Crystal  Symmetry  Case  Method  Remark  VBM depth below vacuum [eV]  expt.
gamma-gallium selenide  -  2D sheet, 3 layers  vdW-DF-cx  -  5.26  GaSe (phase not stated): ionisation energy 5.4 eV
lithium iodide(1 1 0)  Fm-3m  6.3 Å film  PBEsol  -  5.49  LiI (Fm-3m): ionisation energy 7.3 eV (photoemission threshold)
w-boron nitride(10-10)  -  4.4 Å film  PBE  -  5.75  -
W3Se5S  -  2D sheet  r2SCAN  doubtful  5.26  -
lithium thiogallate(11-20)  R3m  9.0 Å film  HSE06@PBE  -  6.63  -
CdBe4S3Se2(11-20)  R3m  5.4 Å film  PBEsol  -  6.21  -
Pb4GeSeTe4(11-20)  R3m  8.8 Å film  PBE  -  4.69  -
ZnWO4  C2/c  sheet, 2 layers  PBE+D3(BJ)  -  7.58  -
ordered Al0.5In0.5N(11-20)  R3m  6.6 Å film  PBEsol  -  5.35  -
MgCd2SeTe2(11-20)  P3m1  4.5 Å film  PBE  -  5.69  -
Ca4CTeI2(0 1 0)  C2/m  4.2 Å film  PBEsol  -  3.03  -
ordered W0.5Mo0.5Se2  Pmma  2D sheet, 1 layer  LDA  -  5.50  -
Bi2Sb2SeTe2S3  -  2D sheet  HSE06@PBE  -  5.57  -
silicon(1 1 1)  -  6.3 Å film, hydrogen-capped  PBE  -  4.97  -
InAlAsSb  R3m  (11-20) surface, 4.4 Å film  HSE03  -  5.48  -
GeBi2Te4  R-3m  2D sheet, 2 layers  r2SCAN+rVV10  -  5.01  -
ordered Ge0.5Si0.5O2(1 0 0)  Cmmm  12.3 Å film  WC  -  8.01  -
ilmenite-type zinc metatitanate(11-20)  -  5.1 Å film  PBE  -  6.85  -
cubic zirconium oxysulfide(0 0 1)  -  8.6 Å film  PBE  -  5.00  -
Ga5As2Sb3  Imm2  (100) surface, 4.2 Å film  PBEsol  -  4.99  -
ScSb3STe5  -  2D sheet  HSE06  doubtful: the step to a band edge, which was taken from another method's bands, may not hold here  4.96  -
cesium tellurium chloride(1 1 1)  Fm-3m  11.6 Å film  LDA  -  6.23  -
ordered WS0.5Se1.5  Pmc21  2D sheet, 2 layers  LDA  doubtful  5.55  -
ordered Hf0.5Zr0.5O2(0 0 1)  P21/m  21.4 Å film  revPBE  doubtful: the cells may differ in a second way, such as a distortion that only some of them made, so their differences needn't come from the stated change  5.68  -